Computed values

[r²SCAN+rVV10] centrosymmetric orthorhombic (Pbcn) HfO₂ with Sc dopants on 3.12% and Ta dopants on 3.12% of the metal sites, 0 GPa, Hf₃₀ScTaO₆₄ quasirandom supercell, single configuration: effective coordination number of O = 2.9, mean bond length of O = 2.077 Å
[r²SCAN+rVV10] polar o-ZrO₂ co-doped on the cation sublattice with Ge (3.12%) and Ti (3.12%), 0 GPa, Zr₃₀GeTiO₆₄ quasirandom supercell, single configuration: effective coordination number of O = 3.3, mean bond length of O = 2.123 Å
[r²SCAN+rVV10] monoclinic (P21/c) Hf0.25Zr0.75O2 with Ge on 6.25% of the cation sites, stress-free, one quasi-random Zr23Hf7Ge2O64 cell: effective coordination number of O = 3.3, mean bond length of O = 2.114 Å
[r²SCAN+rVV10] polar Pca2₁ phase of Hf₀.₅Zr₀.₅O₂ with 6.25 cat.% Ce, on a (001) polar-phase template at +2% epitaxial strain, in its own energetically favored orientation, one Hf₁₅Zr₁₅Ce₂O₆₄ quasirandom configuration: effective coordination number of O = 3.3, mean bond length of O = 2.154 Å
[r²SCAN+rVV10] m-phase HfO₂ (P21/c) containing lanthanum at 6.25% and niobium at 6.25% of all cations, on a (001) polar-phase template at 0% epitaxial strain, in its own energetically favored orientation, one Hf₂₈La₂Nb₂O₆₄ quasirandom configuration: effective coordination number of O = 3.3, mean bond length of O = 2.127 Å
[r²SCAN+rVV10] polar orthorhombic (Pca21) ZrO2 with Gd on 12.5% of the cation sites, Ti on 6.25% of the cation sites and compensating vacancies on 3.12% of the O sites, stress-free, one quasi-random Zr26Gd4Ti2O62 cell (remark: the polar phase is strongly distorted): effective coordination number of O = 3.3, mean bond length of O = 2.139 Å
[r²SCAN+rVV10] monoclinic (P21/c) HfO2 with Al on 6.25% of the cation sites, Sc on 6.25% of the cation sites and compensating vacancies on 3.12% of the O sites, stress-free, one quasi-random Hf28Al2Sc2O62 cell: effective coordination number of O = 3.3, mean bond length of O = 2.102 Å
[r²SCAN+rVV10] P21/c monoclinic phase of Hf₀.₅Zr₀.₅O₂ with Er dopants at 6.25% of cation sites and charge-neutralizing O vacancies at 1.56% of sites, on a (111) polar-phase template at +2% epitaxial strain, in its own energetically favored orientation, one Hf₁₅Zr₁₅Er₂O₆₃ quasirandom configuration: effective coordination number of O = 3.4, mean bond length of O = 2.130 Å
[r²SCAN+rVV10] ZrO₂ in the tetragonal P42/nmc phase with 6.25% silicon and 6.25% titanium substitution on the cation sublattice, 0 GPa, Zr₂₈Si₂Ti₂O₆₄ quasirandom supercell, single configuration (remark: the tetragonal cell is distorted, and is tetragonal only on average): effective coordination number of O = 2.9, mean bond length of O = 2.064 Å
[r²SCAN+rVV10] NaCl-type AlN with beryllium substituting for 8.33% of the cations and oxygen for 8.33% of the anions, 0 GPa, Al₄₄Be₄N₄₄O₄ quasirandom supercell, single configuration: effective coordination number of O = 4.6, mean bond length of O = 1.983 Å
[r²SCAN+rVV10] Te-doped monoclinic Hf₀.₅Zr₀.₅O₂ (P21/c) with 6.25% of cation sites substituted, 0 GPa, Hf₁₅Zr₁₅Te₂O₆₄ quasirandom supercell, single configuration: effective coordination number of O = 3.4, mean bond length of O = 2.134 Å
[r²SCAN+rVV10] ZrO₂ in the tetragonal P42/nmc phase with 3.12% calcium and 3.12% molybdenum substitution on the cation sublattice, 0 GPa, Zr₃₀CaMoO₆₄ quasirandom supercell, single configuration: effective coordination number of O = 3.2, mean bond length of O = 2.134 Å
[r²SCAN+rVV10] Hf₀.₅Zr₀.₅O₂ in the tetragonal P42/nmc structure with Mg replacing 9.38% of the cations, charge-balanced by vacancies on 4.69% of the O sites, 0 GPa, Zr₁₅Hf₁₄Mg₃O₆₁ quasirandom supercell, single configuration: effective coordination number of O = 3.5, mean bond length of O = 2.144 Å
[r²SCAN+rVV10] Al,Ce-codoped m-HfO₂ (P21/c), 12.5% Al and 6.25% Ce per cation site, compensating V_O on 3.12% of O sites, 0 GPa, Hf₂₆Al₄Ce₂O₆₂ quasirandom supercell, single configuration: effective coordination number of O = 3.2, mean bond length of O = 2.086 Å
[r²SCAN+rVV10] Lu-doped polar orthorhombic Hf₀.₅Zr₀.₅O₂ (Pca2₁) with Lu on 6.25% of cation sites and charge-compensating vacancies on 1.56% of O sites, (001) growth plane, +2% biaxial strain, disorder represented by a single quasi-random Hf₁₅Zr₁₅Lu₂O₆₃ supercell: effective coordination number of O = 3.3, mean bond length of O = 2.151 Å
[r²SCAN+rVV10] P21/c monoclinic phase of Hf₀.₅Zr₀.₅O₂ with Gd dopants at 6.25% of cation sites and charge-neutralizing O vacancies at 1.56% of sites, on a (111) polar-phase template at +2% epitaxial strain, in its own energetically favored orientation, one Hf₁₅Zr₁₅Gd₂O₆₃ quasirandom configuration: effective coordination number of O = 3.3, mean bond length of O = 2.132 Å
[r²SCAN+rVV10] tetragonal (P42/nmc) HfO2 with Gd on 6.25% of the cation sites and Nb on 6.25% of the cation sites, stress-free, one quasi-random Hf28Gd2Nb2O64 cell (remark: the tetragonal cell is distorted, and is tetragonal only on average): effective coordination number of O = 3.2, mean bond length of O = 2.127 Å
[r²SCAN+rVV10] monoclinic (P21/c) Hf₀.₅Zr₀.₅O₂ with V on 6.25% of cation sites and N on 3.12% of anion sites, 0 GPa, Hf₁₅Zr₁₅V₂O₆₂N₂ quasirandom supercell, single configuration: effective coordination number of O = 3.4, mean bond length of O = 2.124 Å, effective coordination number of N = 1.0, mean bond length of N = 1.617 Å
[r²SCAN+rVV10] tetragonal (P42/nmc) Hf0.5Zr0.5O2 with Ti on 6.25% of the cation sites, clamped to the polar phase's (001) plane at -1% biaxial strain, in its own lowest orientation, one quasi-random Hf15Zr15Ti2O64 cell: effective coordination number of O = 3.2, mean bond length of O = 2.113 Å
[r²SCAN+rVV10] polar orthorhombic (Pca21) Hf0.5Zr0.5O2 with Ce on 12.5% of the cation sites, (001) film at 0% biaxial strain, one quasi-random Hf14Zr14Ce4O64 cell: effective coordination number of O = 3.4, mean bond length of O = 2.153 Å
[r²SCAN+rVV10] polar orthorhombic (Pca21) Hf0.5Zr0.5O2 with Si on 6.25% of the cation sites and uncompensated vacancies on 3.12% of the O sites, stress-free, one quasi-random Hf15Zr15Si2O62 cell (remark: the polar phase is strongly distorted): effective coordination number of O = 3.1, mean bond length of O = 2.094 Å
[r²SCAN+rVV10] P21/c monoclinic phase of Hf₀.₅Zr₀.₅O₂ with Y dopants at 6.25% of cation sites and charge-neutralizing O vacancies at 1.56% of sites, on a (001) polar-phase template at -1% epitaxial strain, in its own energetically favored orientation, one Hf₁₅Zr₁₅Y₂O₆₃ quasirandom configuration: effective coordination number of O = 3.4, mean bond length of O = 2.126 Å
[r²SCAN+rVV10] Hf₀.₅Zr₀.₅O₂ in the tetragonal P42/nmc structure with Sr replacing 3.12% of the cations, charge-balanced by vacancies on 1.56% of the O sites, on a (111) polar-phase template at +2% epitaxial strain, in its own energetically favored orientation, one Zr₁₆Hf₁₅SrO₆₃ quasirandom configuration (remark: the tetragonal cell is distorted, and is tetragonal only on average): effective coordination number of O = 3.3, mean bond length of O = 2.143 Å
[r²SCAN+rVV10] P42/nmc-phase HfO₂ with 6.25% Y and 3.12% Si cation substitution, compensated by vacancies on 1.56% of the O sites, 0 GPa, Hf₂₉Y₂SiO₆₃ quasirandom supercell, single configuration: effective coordination number of O = 3.2, mean bond length of O = 2.111 Å